[r2SCAN+rVV10] acetone adsorbed on TiN(111), with a full layer of O in the places of the next N, and H on one O in three, not dissociated, surface concentration 1.08E14 cm-2 (remark: an idealized termination): surface distortion energy = 0.04 eV, ΔE_def of the adsorbate = 0.04 eV, adsorbate-surface interaction energy E_int at the adsorbed geometry = -0.76 eV, non-local dispersion part of the adsorption energy = -0.29 eV
[PBEsol] wurtzite ZnO with Mg on 33.3% of the cation sites, stress-free, one quasi-random Zn32Mg16O48 cell, single domain (remark: not checked against measurements): piezoelectric modulus e33 = 1.38 C m⁻², piezoelectric modulus e31 = -0.64 C m⁻², piezoelectric modulus e15 = -0.47 C m⁻², thin-film piezoelectric stress constant e31,f (clamped) = -1.38 C m⁻²
[rev-vdW-DF2//r2SCAN+rVV10] β-ZrF4 (100) surface, reaction Zr* + 4 F* + H2(g) → Zr vacancy + ZrHF3(g) + HF(g) at a top Zr atom (originally bonded to 6 F), in-plane supercell area: 1.54 nm2 (remark: r2SCAN+rVV10 missed its lab check on which materials etch): energy of the overall reaction per atom removed = 4.77 eV
[HISS + transition-state theory with a kT/h prefactor] O-vacancy defect near the interface of an amorphous Al2O3 film on amorphous In3GaZn2O8, 0.6 Å into the amorphous In3GaZn2O8 from interface 2, total charge 0, reaction: the O vacancy + H2 → 2 H on its cations (remark: one path at one site in one model; an end point may not be fully relaxed; not checked against measurements): log10 of the forward rate constant (s⁻¹) from the ZPE-corrected barrier at 125 °C = 5.0, log10 of the forward rate constant (s⁻¹) from the ZPE-corrected barrier at 400 °C = 8.4
[DD-PBE0 on r2SCAN geometries] an extra Al atom in amorphous HfO2, charge +1, mean over cells (remark: not checked against measurements; a learned potential made the glass; charge or spin leaves the guest in some cells; may be too low, as a lower state was found; a lower path may be missing): ΔE‡ for 10 Å migration from the lowest-energy site = 3.81 eV
[r2SCAN-D4//ωB97X-D3(BJ)] Cl-loss channel forming Sn(NH2)2⁻ in DEA to gaseous SnCl(NH2)2 (remark: not checked against measurements): 0 K thermochemical threshold energy = 2.10 eV
[RPBE//r2SCAN+rVV10] stepped silicon (001)-(2×1) surface, rebonded SB edge structure, all other surface sites capped by Cl, reaction CH3* + H* → CH4(g) (recombinative desorption) at two neighbouring rebonded atoms at a step's foot (Ge-CH3 and Ge-H), 4.73 nm² simulation cell (remark: r2SCAN+rVV10 missed its lab check on barriers; a state with two lone dangling bonds may have a lower, spin-polarized form): activation barrier = 2.21 eV, reverse activation energy from the adsorbed products = 1.34 eV
[RPBE//rev-vdW-DF2] the reaction Mo(N(CH3)2)4* + H* → Mo(N(CH3)2)3* + HN(CH3)2* on Mo(110): activation barrier from reactants adsorbed at infinite separation = 1.33 eV
[r2SCAN with HSE06 band edges] zinc-blende AlAs (space group F-43m), interstitial Si, with the pure elements as reservoirs (remark: a lower state may be missing; not checked against measurements): defect formation enthalpy with the Fermi energy at midgap = 3.92 eV, defect charge state q (EF at midgap) = 2 e
[r2SCAN+rVV10] amorphous HfO2 with 6.7 OH per nm², reaction EtSH → SEt* + H* (by S-H scission; EtSH = ethanethiol), 1.19 nm² cell (remark: one patch of a glass that a learned potential made; other bonds change too): transition-state Bader charge of the reacting Hf atom = 2.68 e, transition-state Bader charge of the reacting O atom = -1.27 e, transition-state Bader charge of the reacting S atom = -0.47 e, transition-state Bader charge of the reacting H atom = 0.42 e
[r2SCAN+rVV10] amorphous InGaZnO4 with 6.9 OH per nm², band of the O-H stretch of OH bonded to two Zn (the higher in wavenumber of 2 such; one mode per cell), 1.2 nm² cell (remark: one small patch, and a learned potential made the glass): mean bond distance of the stretching bonds = 0.961 angstrom, Cartesian IFC between the bonded atoms in the bond direction = 50.0 eV/Å²
[r2SCAN+rVV10] single Na atom on freestanding 1T-HfS2 monolayer with two S vacancies at nearest sites on opposite faces (remark: this method missed its lab check): binding energy at the most stable site, relative to the free atom (positive = bound) = 2.16 eV, energy of the transition state for crossing the sheet, with the free atom as zero = 0.41 eV, energy at the most stable site relative to bulk Na = -1.02 eV, E_f of the penetration transition state (μ_Na = bulk Na) = 1.55 eV, most favourable site energy, adatom on the perfect sheet taken as zero = 0.25 eV, ETS for penetration vs. adatom on the pristine sheet = 2.82 eV
[HSE06 on r2SCAN geometries] amorphous In-Zn oxide (In:Zn = 1:5), O atom (bonded to 1 In and 3 Zn; 3.02 Å from the defect) at interstitial H (charge +1; as a hydroxyl; nearest metals Zn at 2.5 Å, Zn at 2.5 Å, Zn at 2.6 Å, Zn at 2.7 Å and Zn at 2.8 Å) (remark: such values missed their lab check; a learned potential made the glass; includes a lasting rearrangement of the glass; the sign means little, as η is near 1): ¹⁷O quadrupole coupling constant (C_Q) = 2.38 MHz
[PBE0-D3(BJ)//ωB97X-D3(BJ)] SnBr + I⁻ channel of DEA to gaseous SnBrI (remark: not checked against measurements): 0 K thermochemical threshold energy = -0.24 eV
[HSE06 + Boltzmann transport with a constant mean free path] Ge2Ni2Sr (space group I4/mmm), cell and coordinates from the r²SCAN meta-GGA (remark: the same calculation in r2SCAN missed its lab check): initial slope dρ_H/dB of the ordinary Hall resistivity for B ∥ a at 295 K (negative if electron-like) = 0.102 ×10⁻¹⁰ m³/C, normal Hall coefficient at 295 K in a weak magnetic field parallel to c (negative for n-type conduction) = 0.540 ×10⁻¹⁰ m³/C, directional mean of the ordinary Hall coefficient for ωcτ ≪ 1 at 295 K (RH < 0 for electrons) = 0.248 ×10⁻¹⁰ m³/C
[LDA on r2SCAN geometries] Nb (space group Im-3m), slip on (110) with slip vector [001] (remark: not checked against measurements): γ_usf with in-plane atomic positions held fixed and relaxation along the plane normal = 1479 mJ/m²
[r2SCAN] amorphous indium gallium oxide with an atomic In:Ga ratio of 1:1, O atom (bonded to 4 In; 2.77 Å from the defect) at an O vacancy holding two H (charge +2; as one H on metal and a hydroxyl; the missing O was bonded to 1 In and 2 Ga; nearest metals Ga at 1.6 Å, In at 2.1 Å, Ga at 2.7 Å, Ga at 3.0 Å and In at 3.2 Å) (remark: not checked against measurements; a learned potential made the glass; without the cell's charged background, about 0.2 eV higher per unit of positive charge; with the core hole its sign may differ): O 1s BE shift (initial state only) vs. mean O BE of the defect-free film = -0.21 eV, O 1s BE shift (initial state only, same atom, defective minus pristine) = 0.01 eV
[r2SCAN+rVV10] a-SiCN:H (39 at.% H, Si36N22C28H54), reaction Si-H + H2O → Si-OH + H2 of one molecule with one Si-H bond, at one 1.49 Å bond picked as typical, with the attacked Si bonded to 1 H, 1 N and 2 C, and the leaving H to 1 Si, at the transition state (remark: the glass is a bond-switching model): ν_imag (rest of the glass frozen) = 1018 cm^-1, d(Si–H) between the attacked and leaving atoms = 1.74 angstrom, distance between the attacked Si and the O of the molecule = 1.98 angstrom, distance between the O of the molecule and the transferred H = 1.26 angstrom, H–H distance between the leaving and transferred atoms = 0.97 angstrom
[ωB97M-V with measured sublimation enthalpies and rev-vdW-DF2's formation energy of the solid] reaction 4 Ir(C2H4)2Cp(g) + 7 SiH2Cl2(g) → Ir4Si5(s) + 4 CpH(g) + 2 SiCl2(g) + 8 C2H4(g) + 10 HCl(g) (remark: this method missed its lab check): ΔrH(298 K) = 4.60 eV
[HSE06 ΔSCF on r2SCAN+rVV10 geometries] low-cristobalite SiO2 (101) facet terminated by single silanols at 4.9/nm², O atom (in C6H14O3V; bonded to V; accepting an H bond from O) of the adsorbed product of the step O-H* + VO(OiPr)3 → O-VO(OiPr)2* + iPrOH, adsorbed at an areal density of 0.61/nm² (remark: not checked against measurements; the product may have lower forms): core-level O 1s binding-energy shift (relative to O bonded to V in gaseous VO(OiPr)3) = 0.48 eV
[r2SCAN on r2SCAN+rVV10 geometries] fluorosilicate glass (SiOF) with 7% F (modelled as Si36F8O68), reaction Si-O + NH3 → Si-NH2 + H-O of one molecule with one Si-O bond, at one 1.62 Å bond picked as typical, with the attacked Si bonded to 4 O, and the leaving O to 2 Si at an angle of 150° to the bond (remark: not checked against measurements; the glass is a bond-switching model): ΔE(free molecule + empty glass → pre-reaction complex) = -0.17 eV
[r2SCAN on r2SCAN+rVV10 geometries] ZnO(0001) (wurtzite, hydroxylated, 5.6 bridging OH/nm²), adsorbed product of the step OH* + EtSH → SEt* + H2O, adsorbed at an areal density of 0.92/nm² (remark: the slab has an unscreened polarization field; the product may have lower forms): adsorbate-induced vacuum level shift relative to the adsorbate-free surface = 0.35 eV
[LAK + Boltzmann transport with a constant mean free path] Hg2K (space group Imma), r2SCAN-relaxed structure, a < b < c (remark: the same calculation in r2SCAN missed its lab check): 295 K Hall concentration (unsigned, from the mean Hall coefficient) = 1.75 ×10²² cm⁻³, Hall-effect mobility at 295 K per nm of carrier mean free path = 1.95 cm²/Vs
[r2SCAN+rVV10] O-deficient, Mg-doped monoclinic HfO2 (P21/c), 3.12% of cation sites holding Mg and 1.56% of O sites empty for charge neutrality, in-plane lattice fixed to the polar phase's (111) plane at -2% biaxial strain, most stable orientation of this phase, one Hf31MgO63 special quasirandom structure (remark: the monoclinic phase is strongly distorted): volume/cation = 34.08 Å3, (σxx + σyy)/2 with z along the plane normal, tensile positive = -3.0 GPa